Calculated properties

## CaEuNCl (R3m)
DFT (r2SCAN) results
magnetic moment per atom: 1.75 μ_B/atom

## Sr2InOsO6 (P21/c)
DFT (r2SCAN) results
In 5s PDOS per atom integrated over occupied states: 0.5
In 5s-band center vs. VBM (occupied states): -7.09 eV
In 5p PDOS per atom integrated over occupied states: 0.7
In 5p-band center vs. VBM (occupied states): -4.99 eV
Os 5d PDOS per atom integrated over occupied states: 5.2
Os 5d-band center vs. VBM (occupied states): -4.43 eV

## Ca2Au3Zn4Al (P-4m2)
DFT (r2SCAN) results
plasma energy: 5.62 eV
√⟨v_F²⟩: 7.23 ×10⁵ m/s
λ × ρ0: 12.1 ×10⁻¹⁶ Ω m²
ħω_p,min: 3.96 eV
plasma frequency along the direction where it is highest: 6.29 eV
ρ × λ (best axis): 9.84 ×10⁻¹⁶ Ω m²

## Mg2ZrPd9 (P4/mmm)
DFT (r2SCAN) results
C_abs/V of a small sphere in water (400–700 nm): 13 μm²/μm³
C_abs/V of a small sphere in water (700–1350 nm): 6.4 μm²/μm³

## Rb3Li2PuBr9 (P-3m1)
r²SCAN+U results
distance to the convex hull: 29 meV per atom
density ρ: 4.07 g/cm³

## Sc2IrPtGa4 (Amm2)
DFT (r2SCAN) results
C_abs/V of a small sphere in water (400–700 nm): 16 μm²/μm³
C_abs/V of a small sphere in water (700–1350 nm): 5.5 μm²/μm³

## AgNb3VS8 (R3m)
r²SCAN+rVV10 results
average QTAIM charge of Ag: 0.41 e
average QTAIM charge of Nb: 1.65 e
average QTAIM charge of V: 1.54 e
average QTAIM charge of S: -0.86 e

## AuSbS (P213)
DFT (r2SCAN) results
E_form: -0.08 eV atom⁻¹